Computed values

crystal	symmetry	case	theory	remark	E_surf [J m-2]
Cu2Ag3	No. 139	(110) facet, 7.9 Å film	MACE-MPA-0 (machine-learned potential)	-	0.92
RhMnZr2	No. 123	(110) facet, 4.5 Å film	DFT-r2SCAN	doubtful: a missing or small moment may come from starting with too little spin, or none	2.00
Zn4Pt5Fe	No. 123	(110) facet, 6.0 Å film	HISS	doubtful: it includes the strain energy of another functional's geometry	1.78
SnNiRhLaSb	No. 129	(100) facet, 6.6 Å film	SG4	doubtful: it includes the strain energy of another functional's geometry	1.34